Calculated properties

crystal & space group & case & method & result \\
\hline
scheelite-type CaMoO4 & I41/a & (101) surface, 9.5 Å film & GGA-PBEsol & VBM depth below vacuum 6.17 eV \\
D022 VAl3 & I4/mmm, No. 139 & point defect Zr_{Al} (site 2 of 2), x_Zr = 3.7% & SCAN+rVV10 & DOS within ~0.4 eV of EF 0.304 states/eV per atom \\